{"formula": "a-InGaO (In:Ga = 1:5)", "case": "O atom (bonded to 3 Ga; 2.74 Å from the defect) at interstitial H (charge +1; as a hydroxyl; nearest metals Ga at 2.3 Å, Ga at 2.6 Å, Ga at 2.6 Å, Ga at 2.7 Å and Ga at 2.9 Å)", "xc": "r²SCAN", "remark": "such values missed their lab check; a learned potential made the glass", "¹⁷O quadrupolar coupling constant C_Q [MHz]": 7.52, "asymmetry parameter η of the electric field gradient tensor": 0.26}
{"formula": "am-In2O3", "case": "O atom (bonded to 4 In; 3.96 Å from the defect) at interstitial H (charge +1; as a hydroxyl; nearest metals In at 2.6 Å, In at 2.6 Å, In at 2.7 Å, In at 3.1 Å and In at 3.3 Å)", "xc": "HSE06 on r2SCAN geometries", "remark": "such values missed their lab check; a learned potential made the glass", "¹⁷O quadrupolar coupling constant C_Q [MHz]": 2.73}
{"formula": "amorphous InGaZnO_x (In/Ga/Zn molar ratio 4/2/3)", "case": "O atom (bonded to 1 In, 1 Ga and 1 Zn; 3.36 Å from the defect) at interstitial H (charge -1; as a hydroxyl; nearest metals Zn at 2.7 Å, Ga at 2.7 Å, Zn at 2.7 Å, In at 2.8 Å and In at 3.0 Å)", "xc": "HSE06 on r2SCAN geometries", "remark": "such values missed their lab check; a learned potential made the glass; metals trap two of the electrons, and in HSE06 such forms are almost never as stable as charge +1; includes a lasting rearrangement of the glass", "¹⁷O quadrupolar coupling constant C_Q [MHz]": 4.42}
{"formula": "amorphous InGaZnO_x (In/Ga/Zn molar ratio 5/1/3)", "case": "O atom (bonded to 3 In and 1 Ga at 1.97 to 2.40 Å), pristine, quenched model 4", "xc": "HSE06 on r2SCAN geometries", "remark": "such values missed their lab check; a learned potential made the glass", "¹⁷O quadrupolar coupling constant C_Q [MHz]": -2.64}
{"formula": "melt-quenched amorphous InGaZnO4 (quench rate 270 K/ps)", "case": "O atom (bonded to 1 Ga and 3 Zn; 3.92 Å from the defect) at interstitial H (charge -1; as H on metal; nearest metals Ga at 1.7 Å, In at 2.3 Å, Ga at 2.5 Å, Ga at 2.6 Å and Zn at 3.1 Å)", "xc": "LAK on r2SCAN geometries", "remark": "such values missed their lab check; a learned potential made the glass; usually not the lowest form at this charge", "¹⁷O quadrupolar coupling constant C_Q [MHz]": -2.68}
{"formula": "amorphous In-Ga-Zn oxide (In:Ga:Zn = 1:1:4)", "case": "O atom (bonded to 4 Zn at 1.94 to 2.27 Å), defect-free, quenched sample 3", "xc": "r²SCAN", "remark": "such values missed their lab check; a learned potential made the glass; the sign means little, as η is near 1", "¹⁷O quadrupolar coupling constant C_Q [MHz]": 2.36, "asymmetry parameter η of the electric field gradient tensor": 0.95}
{"formula": "a-GaZnO (Ga:Zn = 1:5)", "case": "O atom (bonded to 1 Ga and 2 Zn; 3.42 Å from the defect) at an O vacancy (charge +2; the missing O was bonded to 4 Zn; nearest metals Zn at 2.4 Å, Zn at 2.5 Å, Zn at 2.5 Å, Zn at 2.7 Å and Zn at 3.6 Å)", "xc": "r²SCAN", "remark": "such values missed their lab check; a learned potential made the glass", "¹⁷O quadrupolar coupling constant C_Q [MHz]": 4.80, "asymmetry parameter η of the electric field gradient tensor": 0.58}
{"formula": "amorphous InGaZnO_x (In/Ga/Zn molar ratio 3/1/1)", "case": "O atom (bonded to 4 In at 2.13 to 2.35 Å), pristine, quenched model 1", "xc": "HSE06 on r2SCAN geometries", "remark": "such values missed their lab check; a learned potential made the glass", "¹⁷O quadrupolar coupling constant C_Q [MHz]": 3.66}
{"formula": "amorphous InGaZnO_x (In/Ga/Zn molar ratio 3/1/2)", "case": "O atom (bonded to 2 In, 1 Ga and 1 Zn; to 2 In and 1 Ga without the defect; 3.28 Å from the defect) at interstitial H (charge +1; as a hydroxyl; nearest metals Zn at 2.3 Å, Zn at 2.3 Å, In at 2.6 Å, In at 2.9 Å and In at 3.0 Å)", "xc": "LAK on r2SCAN geometries", "remark": "such values missed their lab check; a learned potential made the glass", "¹⁷O quadrupolar coupling constant C_Q [MHz]": 1.79}
{"formula": "amorphous InGaZnO_x (In/Ga/Zn molar ratio 10/1/1)", "case": "O atom (bonded to 3 In and 1 Zn; 3.34 Å from the defect) at interstitial H (charge -1; as H on metal; nearest metals In at 1.8 Å, In at 2.1 Å, In at 2.9 Å, In at 2.9 Å and In at 3.2 Å)", "xc": "r²SCAN", "remark": "such values missed their lab check; a learned potential made the glass; usually not the lowest form at this charge", "¹⁷O quadrupolar coupling constant C_Q [MHz]": 3.46, "asymmetry parameter η of the electric field gradient tensor": 0.60}
{"formula": "amorphous InGaZnO_x (In/Ga/Zn molar ratio 2/1/1)", "case": "O atom (bonded to 1 In, 1 Ga and 1 Zn at 1.85 to 2.11 Å), pristine, quenched model 2", "xc": "LAK on r2SCAN geometries", "remark": "such values missed their lab check; a learned potential made the glass", "¹⁷O quadrupolar coupling constant C_Q [MHz]": 4.83}
{"formula": "amorphous InGaZnO_x (In/Ga/Zn molar ratio 1/4/1)", "case": "O atom (bonded to 1 In and 3 Ga; 3.05 Å from the defect) at an O vacancy (charge 0; the missing O was bonded to 1 In and 2 Ga; nearest metals Ga at 1.3 Å, Ga at 1.7 Å, In at 2.5 Å, Ga at 3.1 Å and Ga at 3.4 Å)", "xc": "r²SCAN", "remark": "such values missed their lab check; a learned potential made the glass", "¹⁷O quadrupolar coupling constant C_Q [MHz]": 1.77, "asymmetry parameter η of the electric field gradient tensor": 0.83}